Relaxed structures from a DFT study of interstitial Si in MgZn7Se8 (F-43m)

They can include metastable forms and reference structures, such as a clean host or a free molecule. Learned potentials proposed many of the starting structures, and made any amorphous part.

A periodic cell (Mg4Se32SiZn28, charge -2), relaxed in r2SCAN with forces of up to 0.15 eV/Å left:
65
Lattice="0 11.4043 0 -11.4043 0 0 0 0 11.4043" pbc="T T T"
Zn -8.501 2.891 0.098
Se -4.39 7.472 1.159
Se -7.232 10.058 1.334
Se -4.295 1.367 1.359
Se -1.491 4.344 1.377
Se -10.026 7.167 1.358
Se -1.481 10.008 1.372
Se -10.011 1.524 1.458
Se -7.163 4.277 1.506
Zn -3.114 5.939 2.574
Zn -8.619 0.052 2.818
Zn -8.625 5.738 2.822
Zn -5.813 8.63 2.772
Zn -0.004 8.654 2.756
Zn -2.89 11.378 2.826
Zn -5.569 2.787 2.949
Zn -0.114 2.925 2.874
Si -4.634 4.687 3.785
Se -1.516 7.327 4.015
Se -7.233 1.461 4.213
Se -10.036 4.294 4.245
Se -7.338 7.326 4.195
Se -10.024 10.036 4.224
Se -4.316 9.957 4.204
Se -1.421 1.343 4.275
Se -2.917 4.555 5.278
Zn -5.845 5.755 5.437
Mg -0.466 5.551 5.556
Zn -2.903 8.513 5.629
Mg -5.772 0.008 5.655
Zn -8.599 2.897 5.676
Zn -8.734 8.584 5.705
Zn -0.011 11.371 5.686
Zn -2.446 2.532 6.197
Se -10.134 7.079 7.016
Se -9.954 1.388 7.121
Se -7.169 4.331 7.07
Se -4.336 7.123 7.08
Se -7.215 9.922 7.112
Se -1.468 9.965 7.081
Se -4.317 1.403 7.193
Se -1.086 4.136 7.632
Zn -2.874 5.613 8.435
Zn -8.662 5.712 8.443
Zn -5.761 2.905 8.516
Zn -5.726 8.525 8.476
Zn -0.038 8.507 8.483
Zn -8.531 11.382 8.528
Zn -2.865 11.38 8.523
Zn -11.137 2.673 8.859
Se -7.236 7.158 9.846
Se -4.291 4.251 9.925
Se -1.472 7.133 9.92
Se -9.981 9.933 9.871
Se -4.349 10.028 9.864
Se -1.485 1.394 9.982
Se -7.171 1.462 9.956
Se -9.86 4.31 10.088
Zn -2.829 8.691 11.226
Zn -5.736 0.013 11.334
Zn -8.587 8.543 11.331
Mg -11.363 0.003 11.388
Zn -2.881 2.867 11.397
Mg -5.777 5.728 11.377
Zn -0.043 5.703 11.367

A periodic cell (Mg4Se32SiZn28, charge +2), relaxed in r2SCAN with forces of up to 0.16 eV/Å left:
65
Lattice="0 11.4043 0 -11.4043 0 0 0 0 11.4043" pbc="T T T"
Zn -8.545 8.552 0.003
Mg -11.353 11.369 0.027
Se -4.246 1.465 1.447
Se -1.442 4.254 1.448
Se -9.979 7.125 1.424
Se -7.119 9.995 1.429
Se -9.933 1.466 1.47
Se -7.179 4.234 1.47
Se -4.23 7.209 1.474
Se -1.452 9.95 1.467
Si -4.139 4.048 1.607
Zn -11.369 8.582 2.842
Zn -8.592 11.361 2.844
Zn -11.371 2.803 2.904
Zn -8.574 5.737 2.884
Zn -5.72 8.591 2.881
Zn -2.787 11.369 2.916
Zn -5.976 2.744 3.012
Zn -2.749 5.928 2.951
Se -9.932 4.237 4.239
Se -4.23 9.948 4.247
Se -1.396 1.409 4.3
Se -4.256 4.257 4.253
Se -7.131 7.149 4.274
Se -1.374 7.232 4.324
Se -9.972 9.968 4.293
Se -7.249 1.346 4.356
Zn -2.791 2.8 5.738
Zn -8.591 2.858 5.746
Mg -11.362 5.681 5.733
Zn -5.761 5.764 5.737
Zn -8.556 8.554 5.731
Zn -2.856 8.581 5.741
Zn -11.383 11.377 5.732
Mg -5.666 11.36 5.755
Se -9.967 1.409 7.141
Se -7.126 4.279 7.121
Se -4.279 7.133 7.129
Se -1.407 9.964 7.14
Se -4.229 1.464 7.165
Se -1.456 4.245 7.165
Se -9.933 7.159 7.174
Se -7.153 9.929 7.179
Zn -5.728 2.824 8.521
Zn -11.365 2.863 8.518
Zn -2.822 5.735 8.531
Zn -2.856 11.365 8.519
Zn -8.561 5.706 8.557
Zn -11.376 8.549 8.564
Zn -5.702 8.563 8.573
Zn -8.55 11.373 8.558
Se -1.356 1.365 9.863
Se -4.226 4.225 9.908
Se -7.165 7.164 9.941
Se -7.135 1.434 9.965
Se -9.984 4.278 9.985
Se -1.428 7.145 9.977
Se -9.924 9.93 9.954
Se -4.271 9.998 9.989
Zn -2.705 2.753 11.159
Zn -8.581 2.821 11.375
Zn -11.391 5.748 11.363
Mg -5.714 5.745 11.372
Zn -2.824 8.589 11.389
Zn -5.756 11.391 11.355

A periodic cell (Mg4Se32SiZn28, charge +1, atomic moments summing to 0.6 μB), relaxed in r2SCAN with forces of up to 0.15 eV/Å left:
65
Lattice="0 11.4043 0 -11.4043 0 0 0 0 11.4043" pbc="T T T"
Zn -2.898 2.875 0.011
Se -4.232 1.13 1.265
Se -9.949 1.479 1.448
Se -1.413 4.306 1.433
Se -9.988 7.118 1.4
Se -1.41 9.93 1.424
Se -7.178 9.969 1.399
Se -7.222 4.266 1.478
Se -4.231 7.279 1.451
Si -4.648 4.085 2.096
Zn -5.933 2.2 2.715
Zn -11.401 2.867 2.846
Zn -2.684 5.941 2.833
Zn -11.357 8.576 2.816
Zn -5.735 8.6 2.85
Zn -8.647 11.339 2.816
Zn -8.606 5.752 2.89
Zn -2.803 11.298 2.86
Se -1.446 1.434 4.23
Se -9.96 4.252 4.245
Se -7.306 1.315 4.349
Se -7.163 7.178 4.264
Se -1.368 7.275 4.296
Se -4.249 9.936 4.253
Se -10.017 9.988 4.287
Se -4.131 4.548 4.401
Zn -0.031 0.028 5.695
Zn -2.812 2.828 5.708
Zn -8.612 2.895 5.74
Mg -11.399 5.712 5.723
Zn -5.79 5.818 5.749
Zn -8.59 8.582 5.711
Zn -2.856 8.582 5.739
Mg -5.686 11.358 5.746
Se -10.015 1.443 7.13
Se -4.254 1.489 7.133
Se -7.147 4.302 7.11
Se -4.282 7.147 7.134
Se -1.433 10.019 7.129
Se -1.469 4.252 7.158
Se -9.958 7.186 7.169
Se -7.183 9.935 7.17
Zn -2.861 0.035 8.538
Zn -5.724 2.865 8.517
Zn -8.578 5.723 8.548
Zn -2.877 5.693 8.548
Zn -5.732 8.531 8.533
Zn -0.028 8.573 8.547
Zn -8.589 11.402 8.523
Zn -0.031 2.863 8.559
Se -7.145 1.429 9.928
Se -4.278 4.241 9.919
Se -7.175 7.159 9.941
Se -4.277 9.949 9.894
Se -9.963 9.957 9.928
Se -1.494 1.493 9.951
Se -9.984 4.281 9.964
Se -1.44 7.123 9.953
Zn -8.587 2.815 11.339
Zn -5.797 11.268 11.253
Mg -0.004 0.032 11.372
Zn -0.01 5.711 11.367
Mg -5.683 5.753 11.396
Zn -8.591 8.542 11.371
Zn -2.828 8.598 11.35

A periodic cell (Mg4Se32SiZn28, charge +1, atomic moments summing to 0.6 μB), relaxed in r2SCAN:
65
Lattice="0 11.4043 0 -11.4043 0 0 0 0 11.4043" pbc="T T T"
Zn -0.049 5.733 0.029
Zn -2.917 8.52 0.02
Mg -0.015 11.34 0.008
Zn -5.676 11.38 0.005
Zn -8.674 2.855 0.055
Zn -2.663 2.753 0.154
Se -4.288 1.423 1.415
Se -9.98 7.13 1.423
Se -4.343 7.1 1.396
Se -7.136 9.974 1.393
Se -9.994 1.416 1.47
Se -7.186 4.201 1.462
Se -1.373 4.289 1.517
Se -1.511 9.912 1.453
Zn -8.555 5.696 2.826
Zn -2.931 5.706 2.819
Zn -5.716 8.521 2.823
Zn -0.039 8.529 2.837
Zn -8.572 11.366 2.826
Zn -2.89 11.365 2.844
Zn -11.388 2.825 2.878
Zn -5.734 2.826 2.854
Se -7.197 1.432 4.221
Se -1.429 1.389 4.223
Se -9.959 4.25 4.206
Se -1.525 7.15 4.204
Se -4.29 9.93 4.233
Se -9.998 9.954 4.242
Se -4.317 4.257 4.274
Se -7.141 7.108 4.271
Zn -8.699 2.741 5.602
Zn -2.786 2.867 5.595
Mg -0.025 5.711 5.632
Zn -5.723 5.682 5.701
Zn -8.575 8.541 5.665
Zn -2.91 8.519 5.673
Mg -5.754 11.396 5.686
Zn -0.049 11.352 5.655
Se -7.39 4.285 7.021
Se -10.067 1.386 7.089
Se -4.084 1.358 7.052
Se -1.442 4.236 7.106
Se -4.301 7.087 7.136
Se -10.025 7.205 7.1
Se -7.187 9.928 7.129
Se -1.449 9.929 7.081
Zn -8.664 11.329 8.447
Zn -0.044 2.831 8.537
Zn -2.672 5.828 8.478
Zn -5.735 8.549 8.528
Zn -0.004 8.594 8.527
Zn -4.705 2.938 8.605
Zn -8.733 5.804 8.555
Zn -2.797 11.3 8.568
Si -6.883 3.635 9.273
Se -7.292 1.348 9.948
Se -1.446 1.402 9.938
Se -7.204 7.167 9.893
Se -9.951 9.928 9.935
Se -10.083 4.283 9.978
Se -1.38 7.221 9.989
Se -4.307 9.962 9.957
Se -3.759 4.422 10.157
Mg -5.776 5.579 11.271
Zn -8.565 8.537 11.392

A periodic cell (Mg4Se32SiZn28), relaxed in r2SCAN with forces of up to 0.19 eV/Å left:
65
Lattice="0 11.4043 0 -11.4043 0 0 0 0 11.4043" pbc="T T T"
Zn -8.497 2.868 0.01
Mg -5.53 5.68 0.02
Zn -11.139 5.855 0.024
Zn -2.823 8.539 0.038
Mg -11.35 11.393 0.025
Se -2.838 4.652 0.935
Se -7.144 10.059 1.449
Se -4.311 1.285 1.481
Se -9.91 1.469 1.474
Se -7.069 4.244 1.453
Si -0.729 4.371 1.503
Se -9.757 7.263 1.474
Se -4.385 7.395 1.547
Se -1.403 9.93 1.476
Zn -11.312 8.572 2.848
Zn -8.566 0.028 2.886
Zn -5.671 2.828 2.864
Zn -8.455 5.693 2.877
Zn -2.813 11.328 2.89
Zn -0.003 2.731 2.975
Zn -5.819 8.69 2.956
Zn -3.126 5.889 3.053
Se -1.391 7.129 4.218
Se -7.128 1.438 4.264
Se -9.85 4.224 4.261
Se -7.092 7.121 4.35
Se -4.203 9.92 4.307
Se -9.944 9.986 4.326
Se -1.426 1.343 4.355
Se -4.302 4.239 4.385
Zn -8.539 2.809 5.712
Mg -11.33 5.658 5.703
Zn -8.538 8.533 5.742
Zn -2.804 8.505 5.729
Mg -5.69 11.367 5.716
Zn -2.82 2.817 5.757
Zn -5.693 5.684 5.79
Zn -11.376 11.368 5.767
Se -7.173 4.263 7.106
Se -1.393 9.932 7.149
Se -9.959 1.411 7.163
Se -4.216 1.392 7.157
Se -1.407 4.226 7.166
Se -9.928 7.148 7.188
Se -4.218 7.102 7.157
Se -7.14 9.922 7.189
Zn -5.816 2.739 8.407
Zn -11.365 2.867 8.58
Zn -8.497 5.723 8.569
Zn -2.795 5.658 8.587
Zn -11.399 8.515 8.588
Zn -5.663 8.528 8.558
Zn -8.552 11.369 8.572
Zn -2.816 11.355 8.553
Se -4.386 4.154 9.701
Se -1.425 1.432 9.948
Se -7.129 1.392 9.979
Se -9.891 4.283 9.959
Se -7.073 7.133 9.971
Se -1.381 7.112 10.02
Se -9.923 9.915 9.954
Se -4.241 9.959 9.983
Zn -3.193 2.535 11.158
Zn -8.423 8.607 11.372
Zn -5.706 11.357 11.39

A periodic cell (Mg4Se32SiZn28), relaxed in r2SCAN with forces of up to 0.19 eV/Å left:
65
Lattice="0 11.4043 0 -11.4043 0 0 0 0 11.4043" pbc="T T T"
Mg -5.671 5.622 0.068
Zn -8.704 8.639 0.114
Se -4.276 1.475 1.399
Se -1.429 4.296 1.396
Se -4.237 7.197 1.402
Se -7.12 10.015 1.371
Se -1.441 9.992 1.434
Se -9.919 1.476 1.456
Se -7.168 4.189 1.496
Se -10.055 7.131 1.467
Zn -2.851 0.041 2.801
Zn -11.4 2.873 2.819
Zn -8.565 5.702 2.82
Zn -2.854 5.728 2.808
Zn -5.702 8.582 2.8
Zn -0.031 8.604 2.818
Zn -8.513 0.035 2.857
Zn -5.709 2.812 2.873
Se -1.427 1.456 4.235
Se -9.919 4.23 4.219
Se -4.271 4.284 4.206
Se -7.138 7.16 4.22
Se -1.407 7.153 4.153
Se -10.013 10.018 4.197
Se -4.212 9.953 4.158
Se -7.089 1.409 4.28
Mg -11.395 5.704 5.641
Zn -5.697 5.712 5.604
Zn -8.65 8.549 5.591
Zn -2.75 8.59 5.568
Zn -11.394 0.036 5.656
Zn -8.512 2.831 5.658
Zn -2.852 2.889 5.651
Mg -5.611 11.308 5.786
Se -4.049 6.994 6.889
Se -7.471 10.116 6.986
Se -10.019 1.497 7.076
Se -4.215 1.532 7.14
Se -7.116 4.317 7.078
Se -1.436 4.252 7.099
Se -9.965 7.166 7.124
Se -1.386 10.014 7.078
Si -4.945 9.277 7.798
Zn -8.657 0.109 8.545
Zn -2.744 0.125 8.498
Zn -5.702 2.887 8.516
Zn -0.033 2.873 8.494
Zn -8.701 5.576 8.455
Zn -2.794 5.683 8.518
Zn -11.402 8.581 8.52
Zn -6.371 8.091 8.995
Se -7.137 1.466 9.934
Se -1.409 1.536 9.944
Se -4.238 4.281 9.902
Se -1.412 7.149 9.937
Se -9.962 9.977 9.93
Se -10.055 4.226 9.96
Se -4.053 10.201 10.076
Se -7.619 6.768 10.327
Mg -11.394 0.048 11.394
Zn -5.699 0.073 11.373
Zn -8.564 2.87 11.382
Zn -2.853 2.883 11.373
Zn -0.017 5.718 11.377
Zn -2.794 8.579 11.391

A periodic cell (Mg4Se32SiZn28, charge -1, atomic moments summing to 0.5 μB), relaxed in r2SCAN with forces of up to 0.15 eV/Å left:
65
Lattice="0 11.4043 0 -11.4043 0 0 0 0 11.4043" pbc="T T T"
Si -1.101 3.601 1.047
Se -9.693 1.173 1.381
Se -4.283 1.392 1.379
Se -7.154 4.188 1.421
Se -9.861 7.163 1.356
Se -4.353 7.201 1.415
Se -7.054 9.915 1.383
Se -1.445 9.909 1.43
Se -1.105 5.48 2.287
Zn -11.235 2.546 2.67
Zn -5.692 2.809 2.81
Zn -8.574 5.648 2.811
Zn -0.018 8.469 2.824
Zn -2.841 11.382 2.82
Zn -5.746 8.534 2.876
Zn -8.419 11.235 2.893
Zn -3.172 6.074 3.175
Se -7.125 1.419 4.23
Se -9.908 4.098 4.163
Se -4.291 9.974 4.227
Se -1.381 1.35 4.254
Se -4.306 4.245 4.298
Se -7.145 7.076 4.269
Se -9.956 9.908 4.268
Se -1.551 7.477 4.52
Mg -0.071 5.64 5.44
Zn -8.542 2.807 5.664
Zn -2.791 2.81 5.665
Zn -5.735 5.665 5.708
Zn -8.585 8.472 5.716
Zn -11.384 11.352 5.686
Mg -5.715 11.395 5.723
Zn -2.984 8.763 5.894
Se -9.958 1.388 7.095
Se -4.206 1.43 7.133
Se -7.146 4.236 7.088
Se -1.418 4.229 7.095
Se -10.006 7.039 7.074
Se -4.313 7.112 7.13
Se -7.171 9.889 7.137
Se -1.387 10.011 7.202
Zn -11.399 2.804 8.521
Zn -5.72 2.809 8.472
Zn -8.577 5.661 8.487
Zn -2.829 5.668 8.494
Zn -11.401 8.448 8.518
Zn -8.563 11.355 8.521
Zn -5.729 8.515 8.56
Zn -2.851 11.369 8.571
Se -4.306 4.241 9.833
Se -7.08 1.357 9.907
Se -1.453 1.394 9.881
Se -9.906 4.199 9.92
Se -7.187 7.112 9.893
Se -9.944 9.876 9.881
Se -1.42 7.057 9.96
Se -4.269 9.919 9.962
Zn -2.934 2.885 11.291
Zn -8.506 2.753 11.361
Zn -11.386 5.603 11.373
Mg -5.729 5.661 11.362
Zn -2.821 8.496 11.401
Zn -8.504 8.558 11.36
Mg -11.384 11.364 11.357
Zn -5.674 11.363 11.383

A periodic cell (Mg4Se32SiZn28, charge -2), relaxed in r2SCAN with forces of up to 0.20 eV/Å left:
65
Lattice="0 11.4043 0 -11.4043 0 0 0 0 11.4043" pbc="T T T"
Mg -11.349 0.01 0.028
Zn -11.388 5.715 0.042
Zn -2.83 8.576 0.006
Zn -5.647 11.391 0.047
Zn -8.522 2.825 0.054
Zn -2.885 2.94 0.179
Se -7.27 9.997 1.285
Se -9.96 7.149 1.446
Se -4.232 7.076 1.381
Se -9.873 1.442 1.538
Se -4.209 1.381 1.512
Se -7.127 4.209 1.522
Se -1.372 4.321 1.503
Se -1.426 9.951 1.499
Zn -6.024 8.314 2.49
Zn -11.371 2.847 2.883
Zn -5.666 2.766 2.904
Zn -8.583 5.667 2.853
Zn -2.86 5.667 2.862
Zn -11.374 8.59 2.901
Zn -8.456 11.397 2.954
Zn -2.791 11.248 3.111
Se -4.681 9.773 3.735
Se -1.433 7.091 4.206
Se -1.319 1.48 4.319
Se -9.888 4.212 4.275
Se -4.248 4.249 4.306
Se -7.166 7.067 4.269
Se -9.944 10.018 4.321
Se -6.988 1.361 4.381
Zn -3.335 8.2 5.206
Zn -8.376 2.875 5.689
Mg -11.363 5.688 5.718
Zn -5.695 5.666 5.703
Zn -8.519 8.59 5.714
Zn -2.802 2.817 5.771
Mg -5.25 11.207 5.8
Zn -11.235 0.098 5.944
Se -2.726 10.263 5.97
Se -4.29 7.036 7.146
Se -9.748 1.624 7.218
Se -1.391 4.247 7.209
Se -7.079 4.323 7.17
Se -9.887 7.141 7.153
Se -7.072 9.975 7.152
Se -4.191 1.566 7.333
Si -1.076 10.391 7.542
Zn -0.132 8.499 8.395
Zn -8.478 0.023 8.585
Zn -11.303 2.896 8.632
Zn -5.682 2.908 8.607
Zn -8.515 5.734 8.566
Zn -2.806 5.678 8.595
Zn -5.632 8.589 8.552
Zn -2.6 0.19 8.789
Se -7.137 7.205 9.947
Se -9.972 9.973 9.874
Se -7.067 1.449 10.036
Se -4.221 4.267 10.009
Se -1.397 7.098 10.022
Se -4.223 10.029 10.006
Se -9.886 4.337 10.055
Se -1.341 1.722 10.216
Zn -8.657 8.583 11.302
Mg -5.753 5.671 11.385

A periodic cell (Mg4Se32SiZn28), relaxed in r2SCAN with forces of up to 0.21 eV/Å left:
65
Lattice="0 11.4043 0 -11.4043 0 0 0 0 11.4043" pbc="T T T"
Se -4.285 1.373 1.319
Se -1.415 4.26 1.316
Se -10.019 7.168 1.343
Se -9.98 1.46 1.425
Se -7.294 4.271 1.389
Se -7.157 10.009 1.375
Se -1.517 9.956 1.391
Se -4.317 7.136 1.5
Zn -5.734 2.794 2.622
Zn -2.587 5.887 2.677
Zn -11.309 8.72 2.741
Zn -8.542 0.053 2.814
Zn -0.033 2.857 2.822
Zn -8.664 5.737 2.821
Zn -2.909 11.368 2.812
Zn -5.801 8.588 2.861
Si -5.046 4.434 4.087
Se -1.407 1.338 4.213
Se -7.184 1.516 4.197
Se -10.032 4.269 4.228
Se -7.373 7.305 4.229
Se -1.318 7.407 4.156
Se -4.298 9.953 4.22
Se -9.972 10.09 4.243
Se -2.981 4.697 4.793
Mg -5.745 0.041 5.655
Zn -8.614 2.88 5.669
Mg -0.131 5.72 5.679
Zn -6.024 5.842 5.655
Zn -2.89 8.551 5.665
Zn -8.693 8.661 5.739
Zn -0.029 11.374 5.696
Zn -2.527 2.594 5.938
Se -9.993 1.41 7.095
Se -7.238 4.295 7.15
Se -4.34 7.108 7.056
Se -10.022 7.174 7.146
Se -7.177 9.973 7.135
Se -1.472 9.981 7.11
Se -4.27 1.464 7.159
Se -1.304 4.2 7.378
Zn -5.758 2.886 8.526
Zn -2.906 5.683 8.509
Zn -5.722 8.529 8.481
Zn -0.048 8.569 8.547
Zn -8.574 11.403 8.52
Zn -8.621 5.737 8.556
Zn -2.893 11.373 8.552
Zn -11.291 2.77 8.669
Se -7.156 1.429 9.939
Se -1.483 1.426 9.924
Se -4.296 4.253 9.923
Se -1.498 7.143 9.944
Se -7.186 7.187 9.907
Se -4.319 9.938 9.936
Se -9.972 9.961 9.91
Se -9.97 4.298 9.999
Zn -2.886 2.841 11.329
Zn -0.035 5.732 11.331
Zn -5.736 11.375 11.325
Zn -8.597 2.834 11.367
Mg -5.773 5.698 11.381
Zn -2.924 8.526 11.395
Zn -8.571 8.578 11.357
Mg -0.027 11.398 11.381

A periodic cell (Mg8Se64SiZn56, charge +2), relaxed in r2SCAN:
129
Lattice="-11.4043 0 11.4043 0 11.4043 11.4043 -11.4043 11.4043 0" pbc="T T T"
Zn -5.711 2.861 2.852
Zn -8.549 5.706 2.851
Zn -2.899 5.746 2.89
Zn -5.695 8.554 2.868
Zn -8.486 11.366 2.914
Zn -0.281 2.772 2.955
Se -4.28 4.28 4.284
Se -7.124 7.132 4.277
Se -9.974 9.981 4.274
Se -12.908 12.747 4.365
Mg -5.701 0.004 5.699
Zn -8.547 2.86 5.688
Zn -2.883 2.885 5.741
Zn -5.695 5.726 5.703
Zn -14.238 8.551 5.703
Zn -8.533 8.559 5.701
Zn -2.853 8.567 5.717
Zn -11.369 11.371 5.744
Mg -5.669 11.38 5.731
Zn -8.502 14.215 5.751
Se -7.115 4.281 7.118
Se -4.269 7.135 7.132
Se -9.944 7.171 7.147
Se -12.822 9.969 7.141
Se -9.978 12.842 7.131
Se -7.157 9.947 7.165
Se -15.635 12.85 7.161
Se -12.854 15.659 7.158
Zn -5.651 2.884 8.507
Zn -8.511 5.748 8.499
Zn -11.381 8.565 8.547
Zn -5.684 8.57 8.543
Zn -8.533 11.418 8.547
Zn -2.852 11.398 8.547
Zn -14.248 5.692 8.558
Zn -2.848 5.72 8.556
Zn -17.097 8.544 8.569
Zn -0.007 8.558 8.557
Zn -14.238 11.409 8.56
Zn -5.7 14.248 8.553
Zn -11.407 14.273 8.565
Zn -8.564 17.116 8.564
Se -9.965 4.272 9.921
Se -7.158 7.176 9.939
Se -9.942 9.966 9.934
Se -18.426 12.736 9.89
Se -12.859 12.873 9.944
Se -12.822 7.137 9.975
Se -15.654 9.964 9.98
Se -4.269 9.981 9.977
Se -7.124 12.836 9.975
Se -15.648 15.657 9.953
Se -9.976 15.684 9.98
Se -12.826 18.536 9.98
Zn -8.442 2.738 11.109
Zn -11.43 5.738 11.383
Mg -5.702 5.73 11.379
Zn -14.248 8.555 11.423
Zn -8.512 8.62 11.365
Zn -2.846 8.559 11.392
Zn -17.052 11.36 11.441
Mg -11.4 11.416 11.404
Zn -5.695 11.414 11.386
Zn -2.898 14.225 11.37
Zn -14.238 14.271 11.398
Zn -8.551 14.261 11.405
Zn -11.4 17.112 11.403
Mg -5.709 17.106 11.406
Zn -8.557 19.953 11.406
Se -12.889 4.278 12.835
Se -9.97 7.198 12.835
Se -18.53 9.978 12.835
Se -7.115 9.997 12.831
Se -15.67 12.839 12.832
Se -4.281 12.828 12.833
Se -12.826 15.685 12.829
Se -9.975 18.535 12.831
Se -15.654 7.168 12.861
Se -12.866 9.96 12.863
Se -21.315 12.917 12.89
Se -9.943 12.868 12.861
Se -18.611 15.622 12.891
Se -7.16 15.649 12.863
Se -15.651 18.564 12.855
Se -12.852 21.358 12.859
Si -9.776 4.103 12.988
Zn -5.656 8.604 14.227
Zn -2.882 11.374 14.228
Zn -14.239 17.12 14.242
Zn -11.402 19.955 14.248
Zn -11.441 8.614 14.299
Zn -14.251 11.409 14.273
Zn -8.551 11.427 14.253
Zn -17.051 14.201 14.32
Zn -11.398 14.261 14.253
Zn -8.464 6.006 14.372
Se -7.154 12.865 15.65
Se -21.32 15.628 15.603
Se -9.941 15.65 15.645
Se -12.858 18.571 15.642
Se -12.866 7.171 15.651
Se -15.638 9.944 15.65
Se -9.972 9.992 15.69
Se -12.827 12.834 15.681
Se -18.54 12.851 15.68
Se -15.67 15.688 15.679
Se -15.634 21.351 15.662
Se -18.433 18.622 15.774
Mg -11.426 5.729 17.109
Zn -8.577 8.597 17.149
Zn -11.416 11.41 17.108
Zn -14.251 14.243 17.108
Mg -11.4 17.106 17.096
Zn -17.057 17.08 17.154
Se -12.826 9.98 18.537
Se -9.971 12.826 18.524
Se -18.533 15.688 18.537
Se -15.655 18.535 18.549
Se -15.64 12.865 18.571
Se -12.866 15.651 18.557
Se -21.354 18.563 18.56
Se -18.544 21.345 18.574
Zn -8.576 11.368 19.92
Zn -11.439 14.219 19.908
Se -12.866 12.866 21.348
Se -15.653 15.652 21.344
Se -18.57 18.568 21.351
Se -21.35 21.358 21.359
Mg -11.422 11.408 22.788

A periodic cell (Mg8Se64SiZn56, charge +4), relaxed in r2SCAN:
129
Lattice="-11.4043 0 11.4043 0 11.4043 11.4043 -11.4043 11.4043 0" pbc="T T T"
Zn -8.522 8.526 0.109
Zn -2.953 3.089 0.158
Zn -0.067 2.876 2.876
Zn -8.558 5.686 2.874
Zn -2.888 5.752 2.877
Zn -5.686 8.53 2.874
Zn -8.521 11.301 2.881
Zn -5.909 3.02 3.024
Zn -11.229 8.371 3.035
Zn -2.945 0.163 3.082
Se -4.284 4.284 4.289
Se -7.145 7.125 4.277
Se -9.995 9.986 4.311
Se -12.808 12.862 4.337
Zn -8.557 2.871 5.687
Zn -5.738 5.701 5.703
Zn -8.559 8.529 5.718
Zn -2.886 8.529 5.657
Zn -14.269 8.558 5.747
Zn -8.584 14.249 5.709
Mg -11.403 17.103 5.705
Zn -2.891 2.874 5.754
Zn -11.424 11.385 5.776
Se -7.146 4.272 7.131
Se -4.286 7.114 7.119
Se -12.861 9.974 7.149
Se -7.199 9.974 7.147
Se -10.006 12.838 7.135
Se -9.972 7.152 7.156
Se -15.668 12.849 7.157
Se -12.869 15.65 7.158
Zn -2.938 11.262 8.33
Zn -11.225 3.045 8.362
Zn -5.901 8.387 8.39
Zn -8.52 0.111 8.524
Zn -5.686 2.872 8.531
Zn -8.556 5.718 8.532
Zn -2.888 5.655 8.53
Zn -11.423 8.547 8.547
Zn -0.068 8.534 8.532
Zn -5.756 14.267 8.541
Zn -14.274 5.753 8.554
Zn -17.131 8.573 8.573
Zn -14.279 11.417 8.572
Zn -8.628 11.39 8.552
Zn -11.447 14.245 8.564
Zn -8.587 17.107 8.564
Se -9.984 9.939 9.943
Se -4.367 9.941 9.94
Se -12.886 12.858 9.949
Se -7.206 12.861 9.945
Se -12.81 18.473 9.946
Se -9.998 4.307 9.99
Se -12.863 7.146 9.976
Se -7.193 7.139 9.981
Se -15.698 9.974 9.979
Se -18.508 12.832 9.978
Se -15.664 15.648 9.955
Se -10.007 15.673 9.969
Zn -2.938 8.33 11.249
Zn -8.518 2.881 11.299
Zn -11.426 5.776 11.385
Zn -14.281 8.57 11.417
Zn -8.624 8.55 11.39
Si -22.714 11.4 11.407
Zn -17.078 11.403 11.408
Mg -11.442 11.395 11.405
Zn -5.997 11.408 11.403
Mg -2.994 11.403 11.407
Zn -14.278 14.237 11.392
Zn -8.63 14.256 11.417
Zn -11.426 17.034 11.424
Mg -17.131 17.07 11.428
Se -12.699 21.468 12.743
Se -10.006 7.134 12.839
Se -18.51 9.971 12.839
Se -21.434 12.75 12.757
Se -15.698 12.831 12.835
Se -12.863 15.658 12.834
Se -7.2 15.66 12.831
Se -9.997 18.495 12.824
Se -12.811 4.33 12.864
Se -15.668 7.152 12.853
Se -12.89 9.941 12.866
Se -7.203 9.947 12.858
Se -9.988 12.86 12.862
Se -4.371 12.866 12.865
Se -18.628 15.613 12.868
Se -15.655 18.578 12.878
Zn -8.584 5.713 14.248
Zn -11.447 8.561 14.248
Zn -14.28 11.392 14.239
Zn -17.13 14.24 14.24
Zn -5.749 8.549 14.259
Zn -8.626 11.419 14.257
Zn -11.423 14.258 14.258
Zn -14.271 17.064 14.251
Se -18.625 12.862 15.617
Se -21.364 15.62 15.62
Se -12.915 18.574 15.638
Se -15.654 21.33 15.634
Se -12.867 7.152 15.657
Se -15.665 9.951 15.653
Se -10.008 9.969 15.674
Se -12.865 12.832 15.661
Se -7.195 12.825 15.668
Se -9.97 15.646 15.651
Se -15.724 15.679 15.676
Se -18.563 18.535 15.682
Zn -11.428 11.424 17.033
Zn -8.588 8.566 17.102
Mg -17.135 11.416 17.077
Zn -14.276 14.255 17.057
Zn -17.138 17.113 17.107
Mg -11.438 17.1 17.105
Mg -17.133 22.779 17.139
Se -12.814 9.947 18.479
Se -10.001 12.82 18.5
Se -18.567 15.687 18.53
Se -15.723 18.539 18.536
Se -15.662 12.881 18.575
Se -12.923 15.637 18.574
Se -21.369 18.594 18.594
Se -18.63 21.347 18.603
Se -15.662 15.637 21.327
Se -18.628 18.6 21.352
Se -12.699 12.733 21.478
Se -21.432 21.454 21.462
Mg -17.139 17.134 22.789
